Computed values

## initially clean α-Al₂O₃(0001) surface after adsorption of 10.2 HF molecules per nm², surface unit cell of 1.37 nm²
r²SCAN+rVV10 results
remark: a rebuilt layer, which a real surface needn't reach; from a provisional projection
average Al-O back-bond ICOHP before surface modification (bonds that stay intact, surface Al that receives 1 added F): -4.93 eV
ICOHP_avg,after of retained Al–O back bonds for surface Al coordinated by 1 added F: -4.94 eV

## amorphous 5:1:3 indium-gallium-zinc oxide, O atom (bonded to 3 In and 1 Zn; to 3 In without the defect; 3.89 Å from the defect) at an O vacancy (charge +2; the missing O was bonded to 2 In, 1 Ga and 1 Zn; nearest metals In at 2.3 Å, In at 2.3 Å, Zn at 2.5 Å, Ga at 2.9 Å and In at 3.3 Å)
r2SCAN meta-GGA results
remark: such values missed their lab check; a learned potential made the glass; the structure isn't a minimum in HSE06; includes a lasting rearrangement of the glass
¹⁷O quadrupolar coupling constant C_Q: -2.59 MHz
electric field gradient asymmetry parameter: 0.76

## GaN:Lu (16.7 cat%), layered hexagonal structure with the layers fixed flat, εxx = εyy = -1% referred to the wurtzite phase's (0001) plane, one SQS realization, Ga₄₀Lu₈N₄₈
r²SCAN+rVV10 results
remark: not checked against measurements
energy relative to the wurtzite film: 507.4 meV per formula unit

## amorphous 1:2:1 indium-gallium-zinc oxide, O atom (bonded to 2 In and 1 Ga; to 1 In and 2 Ga without the defect; 1.98 Å from the defect) at an O vacancy (charge +2; the missing O was bonded to 1 In and 2 Ga; nearest metals In at 1.8 Å, Ga at 1.9 Å, Ga at 2.2 Å, Ga at 3.5 Å and Zn at 3.7 Å)
r2SCAN meta-GGA results
remark: such values missed their lab check; a learned potential made the glass; includes a lasting rearrangement of the glass
¹⁷O quadrupolar coupling constant C_Q: 6.08 MHz
electric field gradient asymmetry parameter: 0.30